Crystal	System	Method	Remark	Result
amorphous SiO₂ surface with 2.1 trimethylsiloxy and 2.1 OH groups per nm²	band of the antisymmetric Si-O stretch of O bonded to two Si (the highest in wavenumber of 3 such; one mode per cell), A_cell = 1.5 nm²	rev-vdW-DF2	such values missed their lab check in r2SCAN+rVV10; one small patch, and a learned potential made the glass	band position (harmonic approximation) 1084 cm^-1
low-density a-InGaZnO₄ model with ρ = 5.24 g·cm⁻³	O atom (bonded to 2 In and 1 Ga; 3.42 Å from the defect) at an O vacancy holding one H (charge -1; as H on metal; the missing O was bonded to 1 In and 2 Zn; nearest metals In at 1.7 Å, Zn at 1.8 Å, Zn at 1.9 Å, Zn at 2.5 Å and Zn at 3.2 Å)	DFT (r2SCAN)	such values missed their lab check; a learned potential made the glass; metals trap two of the electrons, and in HSE06 such forms are almost never as stable as charge +1	C_Q(¹⁷O) 5.54 MHz; EFG asymmetry parameter η 0.60
interstitial H2O (molecular or as 2 OH) in a-In-Ga-Zn-O with In:Ga:Zn = 2:1:3	at a site beside a void where it rests at charge 0 as two hydroxyls, with O bonded to Zn at 1.97 Å, Zn at 2.08 Å, In at 2.26 Å, and O bonded to Ga at 1.84 Å, Zn at 2.04 Å	DFT (r2SCAN)	a learned potential made the glass; not checked against measurements, and a related check on crystals missed; one site in one model	energy of the hydroxyl pair with respect to the undissociated molecule -0.27 eV
SiMe3(NHSiMe3) adsorbed on hydroxylated monoclinic HfO2(-111), with 2.3 terminal OH and 2.3 bridging OH per nm²	coverage 0.76 per nm², intact	r2SCAN+rVV10	-	E_def,surf 0.52 eV; deformation energy of the adsorbate 0.74 eV; interaction energy between the distorted adsorbate and distorted surface -2.59 eV; nonlocal correlation contribution to the adsorption energy (dispersion) -0.80 eV
O₂ on Ru(0001) in the presence of preadsorbed EtCp (1.3 ligands/nm²)	lateral cell area: 1.59 nm²	rev-vdW-DF2	this method missed its lab check on clean surfaces; an adsorbed state may be short-lived; only a state on top of the layer, and a chemisorbed one may have been missed	adsorption energy, with more negative values meaning stronger binding -0.18 eV
one Zr atom on free-standing monolayer 1T-HfS2 with two S vacancies, one in each face and as close as they can be	where it lands	r2SCAN+rVV10	-	QTAIM charge of Zr 1.36 e; Hirshfeld magnetic moment of Zr 0.06 Bohr magnetons; total spin magnetic moment 2 Bohr magnetons; distance of closest approach between Zr and S atoms 2.42 Å; distance of closest approach between Zr and Hf atoms 3.10 Å
zircon-type hafnium silicate	Vac(O)-N(O) complex, charge 0, spin 1/2, about Cs symmetry, nucleus: N with 1 Si at 1.63 Å and 2 Hf at 2.11 Å, part of the defect, 1.63 Å from the atom with the most spin	r2SCAN on HSE06 geometries	this charge is never the stable one	¹⁴N nuclear quadrupole coupling constant 1.17 MHz; spin density integrated over the atom's Voronoi cell 0.116 electrons
an isolated pair of neutral Cu and Os atoms	lowest electronic state found, positive if the Os end is positive	scalar-relativistic r2SCAN	-	permanent dipole moment (PDM) at R = 1.4 Å 1.12 D; permanent dipole moment (PDM) at R = 1.5 Å 0.79 D; permanent dipole moment (PDM) at R = 1.6 Å 0.41 D; permanent dipole moment (PDM) at R = 1.8 Å -0.19 D; permanent dipole moment (PDM) at R = 2 Å 0.04 D; permanent dipole moment (PDM) at R = 2.2 Å -0.27 D
amorphous TiO₂ surface with an OH density of 4.1 nm⁻²	reaction O-H* + MoO2Cl2 → O-MoO2Cl* + HCl at a full inhibitor layer of butanethiol (bound by BuSH + OH* → C4H9S* + H2O; 2.7 per nm²), less one molecule per cell,, slab cell with a surface area of 1.46 nm²	rev-vdW-DF2//r2SCAN+rVV10	not checked against measurements; one patch of a glass that a learned potential made	transition-state energy referenced to the reactants at infinite separation -0.15 eV; E_a from the adsorbed state 1.11 eV; shift of the transition-state energy by the inhibitor, inhibited less uninhibited surface, each at its best site 0.47 eV; ΔE_rxn (separated reactants → adsorbed products) -0.44 eV; ΔE, separated reactants → separated products -0.22 eV
exchange reaction AlH(CH₃)₂(g) + SiH₂Cl₂(g) → AlH₂(CH₃)(g) + SiHCl₂CH₃(g)	-	PW6B95-D3(BJ)//ωB97X-D3(BJ)	not checked against measurements	ΔH_r(T = 298 K) -14.0 kJ mol⁻¹
H-terminated Si(110) surface, one H atop each top Si atom, after F substitution of 0.8 H nm⁻²	reaction H(surface) + HF(g) → F(surface) + H2(g), A = 1.25 nm² per surface cell	r2SCAN+rVV10	this method missed its lab check on metals	mean energy change of the reaction on going from zero to this coverage -1.03 eV
Sc-doped wurtzite AlN with Sc on 41.7% of cation sites, confined to alternate (0001) planes	no applied stress, Al₂₈Sc₂₀N₄₈ supercell, polarity inversion in 48 f.u. via the lowest-energy unconstrained route found	DFT (PBEsol)	not checked against measurements	polarisation switching barrier 67.2 meV per formula unit